Simulation summary

[PBE0-D3(BJ)/SMD//B3LYP-D4] breaking of the Si-O bond of Si(OH)3-OH with HF as the aqueous etchant, 1 further explicit water, etchant at 1 mol/L, associative path (remark: this method missed its lab check; the change with temperature is unreliable): per-bond log10 TST rate (rate in s⁻¹) for 1 M etchant at T = 80 °C = -0.5
[ωB97M-V/C-PCM//B3LYP-D4] the aqueous cleavage of the Si-Cl bond of Si(OSiH3)3-Cl (a cluster model of SiO2 with leftover Cl) by acid hydrolysis with H3O⁺, 3 further explicit waters, etchant at 1 mol/L, associative path (remark: this method missed its lab check; the change with temperature is unreliable; probably too high, as the hydronium must stay beside the bond): per-bond log10 TST rate (rate in s⁻¹) for 1 M etchant at T = 80 °C = -2.5, per-bond log10 TST rate (rate in s⁻¹) for 1 M etchant at T = 160 °C = -1.8
[r²SCAN-D4/SMD//B3LYP-D4] oxidative attack of HO2⁻ on the Si–Si bond of the SiH2(OH)–SiH2F cluster model of Si in water, 3 further explicit waters, etchant at 1 mol/L, multistep oxidation (remark: this method missed its lab check; the change with temperature is unreliable): per-bond log10 TST rate (rate in s⁻¹) for 1 M etchant at T = 80 °C = 11.3
[ωB97M-V/C-PCM//B3LYP-D4] aqueous cleavage of the Si-H bond of Si-H at a corner of a ten-atom cage cut from silicon and capped with H, as on a (111) face (a cluster model of silicon) by OH⁻, 3 further explicit waters, etchant at 1 mol/L, associative path (remark: this method missed its lab check; the change with temperature is unreliable): per-bond log10 TST rate (rate in s⁻¹) for 1 M etchant at T = 80 °C = -2.2
[ωB97M-V/C-PCM//B3LYP-D4] F⁻-induced Si–O bond scission in the SiO2 model cluster Si(OH)F2-OSiH3 in water, 3 further explicit waters, etchant at 1 mol/L, associative path (remark: this method missed its lab check; the change with temperature is unreliable): per-bond log10 TST rate (rate in s⁻¹) for 1 M etchant at T = 80 °C = 2.2
[LC-ωPBE-D3(BJ)/SMD//B3LYP-D4] Ga–As bond cleavage in Ga(OH)2(H2O)-AsH2 (a cluster model of GaAs) by HF2⁻ in aqueous solution, 3 further explicit waters, etchant at 1 mol/L, a path on which the metal first binds the new group (remark: this method missed its lab check; the change with temperature is unreliable; the metal has fewer neighbors than in many solids, so may react far more easily than its film; the metal may hold too few waters; ωB97M-V's barriers on metals are below measured ones): per-bond log10 TST rate (rate in s⁻¹) for 1 M etchant at T = 80 °C = 3.3
[r²SCAN-D4/SMD//B3LYP-D4] Si–O bond rupture on acid hydrolysis of Si(OH)3-OH with H3O⁺ in aqueous medium, 3 further explicit waters, etchant at 1 mol/L, associative path (remark: this method missed its lab check; the change with temperature is unreliable; probably too high, as the hydronium must stay beside the bond): per-bond log10 TST rate (rate in s⁻¹) for 1 M etchant at T = 80 °C = 1.8, per-bond log10 TST rate (rate in s⁻¹) for 1 M etchant at T = 160 °C = 2.3
[PBE0-D3(BJ)/SMD//B3LYP-D4] aqueous cleavage of the Si-O bond of Si(CH3)3-OSi(OH)3 (a cluster model of a silylated oxide or low-k film) by H2SO4, 3 further explicit waters, etchant at 1 mol/L, its parts already together, direct path with no adduct (remark: this method missed its lab check; the change with temperature is unreliable): log10 k (Eyring, per bond, k in s⁻¹, 80 °C, 1 M preassociated etchant) = -4.3, log10 k (Eyring, per bond, k in s⁻¹, 160 °C, 1 M preassociated etchant) = -2.9